Computed values

Within PET-MAD-S 1.6+D3(BJ) (machine-learned potential), orthorhombic Sb$_2$STeI$_2$ (Pmn2$_1$) is found to have a formation energy of -0.45 eV/atom. cubic Nb$_6$InPt (Pm$\bar{3}$) ((1+1) SL) was studied in rev-vdW-DF2, where its calculated band gap equals 0.00 eV. A freestanding sheet of C was studied in SCAN (remark: doubtful), where its work function equals 4.25 eV. tetragonal ordered ZnS$_{0.5}$Te$_{0.25}$Se$_{0.25}$ (P$\bar{4}$m2) ((1+1) SL) was studied in PBE (remark: doubtful), where its hole mass (harmonic mean over directions) equals 0.286 m_e.